crystal; system; theory; remark; IR band intensity per simulation cell (electric field along the surface normal) [km/mol]
amorphous SiO2 with 4.1 OH per nm²; "band of the bend of CH bonded to two C and Hf (mixed with the C-C stretch of CH bonded to two C and Hf; the 3rd highest in wavenumber of 5 such; 2 modes per cell) at the reacting site before the step O-H* + O-Hf(C5H5)(NMe2)2* → (O)2Hf(C5H5)(NMe2)* + HNMe2 (earlier: HfCp(NMe2)3 binds at O-H and loses NMe2 as HNMe2), 1.5 nm² cell"; r2SCAN+rVV10; "not checked against measurements; one small patch, and a learned potential made the glass"; 8.1
β-Si3N4(0001) with 6.0 NH2 and 6.0 NH per nm²; "band of the N-H stretch of NH bonded to two Si (the higher in wavenumber of 2 such; one mode per cell) at the reacting site after the step N-H* + Hf(OMe)4 → N-Hf(OMe)3* + MeOH, 1.5 nm² cell"; r2SCAN+rVV10; "not checked against measurements; the product may have lower forms"; 2.5
otherwise H-passivated (110) surface of Si; band of the Si-H stretch of SiH bonded to three Si (2 modes per cell) at the reacting site before the step SiH3* → SiH* + H2(g) (at two bonded surface atoms (Si-SiH3 and Si-H)), computational cell 1.3 nm² in area; GGA-PBEsol; not checked against measurements; 14
Ge(100)-(2×1), with one H on each dimer atom; band of the Ge-H stretch of GeH bonded to three Ge (4 modes per cell) at the reacting site before the step Ge-H* + Hf(NMe2)4 → Ge-Hf(NMe2)3* + HNMe2, 1.3 nm² cell; r2SCAN+rVV10; "not checked against measurements; this method's intensities are noisy on Si and Ge, and weak ones by twofold or more"; 110